First-principles data

HfSnO4 (No. 65)
functional: HSE06@PBE
calculated smallest direct gap: 4.161 eV